Calculated properties

With EV93, we obtain for the (11-20) surface of VMoN2 (P-6m2) (7.0 Å film) a work function of 3.83 eV.

With DFT-PBEsol, we obtain for neutral V_S (site 6 of 7) in a sheet of Mo3Nb2S7Se3 (30-site supercell) (remark: doubtful) a work function of 5.92 eV.

With DFT-HSE06, we obtain for a GaRhSr2(11-20) slab (R3m, No. 160) (8.6 Å thick) a work function of 2.82 eV.

With DFT-r2SCAN, we obtain for a Rh3Ir(100) slab (I4/mmm, No. 139) (5.7 Å thick) a work function of 5.07 eV.